DFT results

crystal; space group; theory; volume [Å³ per atom]
CrSbF6; R-3; DFT (PBEsol); 14.7